When a surface Si atom (bonded to 3 Si, and to Sb of the adsorbate; level with the adsorbate-free surface's top heavy atom) beside the adsorbed product of the step Si-H* + Sb(OEt)3 → Si-Sb(OEt)2* + EtOH on Si(100)-(2×1):H with H–Si–Si–H dimers (adsorbed at a surface density of 0.85 × 10¹⁴ per cm²) is calculated with HSE06 ΔSCF on r2SCAN+rVV10 geometries (remark: its lab check passed, but had no case like this; the product may have lower forms; less sure, as electrons probably drifted into a level that the hole pulls down), the BE(Si 2p3/2) relative to E$_{vac}$ of the surface prior to adsorption (single-line experimental calibration) is 103.97 eV and the binding energy offset of the silicon 2p3/2 photoemission peak from the substrate's own peak is 0.06 eV.
When a Si atom (in C6H15O6Si; bonded to 3 O, and to O of the surface) of the adsorbed product of the step O-Si(OEt)3* + O3 → O-Si(OEt)2(OCHMe-OOOH)* (earlier: Si(OEt)4 binds at O-H and loses OEt as EtOH) on α-cristobalite SiO$_2$(101) slab with single (Q3) silanols at a coverage of 4.9 nm⁻² (adsorbed at a surface density of 0.61 × 10¹⁴ per cm²) is calculated with r2SCAN ΔSCF on r2SCAN+rVV10 geometries (remark: its lab check passed, but had no case like this; the product may have lower forms), the BE(Si 2p3/2) relative to E$_{vac}$ of the surface prior to adsorption (single-line experimental calibration) is 108.68 eV, the binding energy offset of the silicon 2p3/2 photoemission peak from the substrate's own peak is 0.04 eV, the initial-state contribution to the substrate-referenced silicon 2p3/2 binding-energy shift is 0.09 eV and the final-state (screening) contribution to the Si 2p3/2 binding energy shift from the substrate line is -0.05 eV.
When a surface Si atom (bonded to H and 3 N; 0.2 Å below the adsorbate-free surface's top heavy atom) beside reacted SiH2(NHtBu)2 (split into C8H19N2Si (on N and Si), H (on Si) and 2 × H (on N)) on clean β-Si$_3$N$_4$(0001) surface (adsorbed at a surface density of 0.67 × 10¹⁴ per cm²) is calculated with HSE06 ΔSCF on r2SCAN+rVV10 geometries (remark: its lab check passed, but had no case like this; the surface is metastable, as it has a lower form; other products may be lower), the BE(Si 2p3/2) relative to E$_{vac}$ of the surface prior to adsorption (single-line experimental calibration) is 106.82 eV and the binding energy offset of the silicon 2p3/2 photoemission peak from the substrate's own peak is 0.01 eV.
We ran r2SCAN ΔSCF on r2SCAN+rVV10 geometries on a surface Si atom (bonded to Si and 2 Ge, and to Cl of the adsorbate; 0.6 Å below the adsorbate-free surface's top heavy atom) beside intact adsorbed Si2Cl6 on clean p(2×2)-reconstructed Si$_{0.5}$Ge$_{0.5}$(100) surface with asymmetric dimers (adsorbed at a surface density of 0.82 × 10¹⁴ per cm²) (remark: its lab check passed, but had no case like this; one random arrangement of the alloy; at best metastable, as a reacted form is lower) and found that its BE(Si 2p3/2) relative to E$_{vac}$ of the surface prior to adsorption (single-line experimental calibration) is 104.94 eV, its binding energy offset of the silicon 2p3/2 photoemission peak from the substrate's own peak is 0.73 eV, its initial-state contribution to the substrate-referenced silicon 2p3/2 binding-energy shift is 0.62 eV and its final-state (screening) contribution to the Si 2p3/2 binding energy shift from the substrate line is 0.11 eV.